Calculated properties

| Crystal | Case | Method | Remark | Elastic stiffness coefficient c44 (Voigt notation) [GPa] | Elastic stiffness coefficient c55 (Voigt notation) [GPa] | Elastic stiffness coefficient c66 (Voigt notation) [GPa] |
|---|---|---|---|---|---|---|
| Pca2₁ ZrO2 with Y on 12.5% and Mo on 6.25% of the cation sites | σ = 0, Zr26Y4Mo2O64 SQS (one configuration), monodomain, direction 1 = longest axis, direction 3 = +P defined from the fluorite structure | PBEsol | not checked against measurements | 74 | 66 | 99 |
| Al-doped polar orthorhombic Hf0.5Zr0.5O2 (Pca2₁) with Al on 6.25% of cation sites and charge-compensating vacancies on 1.56% of O sites | σ = 0, Hf15Zr15Al2O63 SQS (one configuration), monodomain, direction 1 = longest axis, direction 3 = +P defined from the fluorite structure | PBEsol | not checked against measurements | 64 | 53 | 96 |
| polar orthorhombic (Pca21) Hf0.5Zr0.5O2 with Al on 6.25% of the cation sites and W on 3.12% of the cation sites | stress-free, one quasi-random Zr15Hf14Al2WO64 cell, single domain, axis 1 the long one and 3 along the polarization as counted from fluorite | HSE06 | not checked against measurements | 81 | 45 | 97 |
| polar orthorhombic (Pca2_1) Hf0.5Zr0.5O2, Si on 6.25% of cation sites, uncompensated O vacancies on 1.56% of O sites | σ = 0, Hf15Zr15Si2O63 SQS (one configuration), monodomain, direction 1 = longest axis, direction 3 = +P defined from the fluorite structure | r2SCAN+rVV10 | not checked against measurements | 78 | 35 | 93 |
| cation–anion codoped Pca2₁ ZrO2 (Sc on 6.25% of cation sites, F on 3.12% of anion sites) | σ = 0, Zr30Sc2O62F2 SQS (one configuration), monodomain, direction 1 = longest axis, direction 3 = +P defined from the fluorite structure | LDA | not checked against measurements | 85 | 91 | 126 |
| Pca2₁ ZrO2 with Sc on 6.25% and Nb on 6.25% of the cation sites | σ = 0, Zr28Sc2Nb2O64 SQS (one configuration), monodomain, direction 1 = longest axis, direction 3 = +P defined from the fluorite structure | HSE06 | not checked against measurements | 87 | 78 | 118 |
| polar orthorhombic (Pca21) Hf0.5Zr0.5O2 with Zn on 6.25% of the cation sites and compensating vacancies on 3.12% of the O sites | stress-free, one quasi-random Hf15Zr15Zn2O62 cell, single domain, axis 1 the long one and 3 along the polarization as counted from fluorite | LDA | not checked against measurements | 70 | 77 | 103 |
| Ni-doped polar orthorhombic Hf0.5Zr0.5O2 (Pca2₁) with Ni on 9.38% of cation sites and charge-compensating vacancies on 4.69% of O sites | σ = 0, Zr15Hf14Ni3O61 SQS (one configuration), monodomain, direction 1 = longest axis, direction 3 = +P defined from the fluorite structure | PBEsol | not checked against measurements; the gap is narrow, which makes responses unsure | 59 | 67 | 81 |
| Be-doped polar orthorhombic ZrO2 (Pca2₁) with Be on 3.12% of cation sites and charge-compensating vacancies on 1.56% of O sites | ε_biax = 0%, (111) film, one Zr31BeO63 SQS, monodomain, axes: 1 long, 3 along P (P = 0 in fluorite) | r2SCAN | not checked against measurements | 80 | 68 | 108 |
| Ba-doped polar orthorhombic ZrO2 (Pca2₁) with Ba on 9.38% of cation sites and charge-compensating vacancies on 4.69% of O sites | σ = 0, Zr29Ba3O61 SQS (one configuration), monodomain, direction 1 = longest axis, direction 3 = +P defined from the fluorite structure | r2SCAN+rVV10 | not checked against measurements; the polar phase is strongly distorted | 71 | 50 | 59 |
| Ba-doped polar orthorhombic ZrO2 (Pca2₁) with Ba on 6.25% of cation sites and charge-compensating vacancies on 3.12% of O sites | σ = 0, Zr30Ba2O62 SQS (one configuration), monodomain, direction 1 = longest axis, direction 3 = +P defined from the fluorite structure | PBEsol | not checked against measurements | 77 | 69 | 92 |
| polar orthorhombic (Pca21) ZrO2 with Y on 3.12% of the cation sites and V on 3.12% of the cation sites | stress-free, one quasi-random Zr30YVO64 cell, single domain, axis 1 the long one and 3 along the polarization as counted from fluorite | r2SCAN | not checked against measurements | 79 | 67 | 104 |
| Pca2₁ Hf0.5Zr0.5O2 with Sc on 6.25% and W on 3.12% of the cation sites | σ = 0, Zr15Hf14Sc2WO64 SQS (one configuration), monodomain, direction 1 = longest axis, direction 3 = +P defined from the fluorite structure | HSE06 | not checked against measurements | 92 | 81 | 123 |
| Dy-doped polar orthorhombic HfO2 (Pca2₁) with Dy on 18.8% of cation sites and charge-compensating vacancies on 4.69% of O sites | σ = 0, Hf26Dy6O61 SQS (one configuration), monodomain, direction 1 = longest axis, direction 3 = +P defined from the fluorite structure | r2SCAN | not checked against measurements; the polar phase is strongly distorted | 75 | 61 | 81 |
| Hf0.5Zr0.5O2 (polar orthorhombic, Pca2_1) co-doped with La on 6.25% and Ge on 3.12% of cation sites, with charge-compensating vacancies on 1.56% of the O sublattice | σ = 0, Zr15Hf14La2GeO63 SQS (one configuration), monodomain, direction 1 = longest axis, direction 3 = +P defined from the fluorite structure | LDA | not checked against measurements | 77 | 75 | 109 |
| Ga-doped polar orthorhombic Hf0.5Zr0.5O2 (Pca2₁) with Ga on 6.25% of cation sites and charge-compensating vacancies on 1.56% of O sites | ε_biax = -3%, (001) film, one Hf15Zr15Ga2O63 SQS, monodomain, axes: 1 long, 3 along P (P = 0 in fluorite) | LDA | not checked against measurements | 79 | 87 | 137 |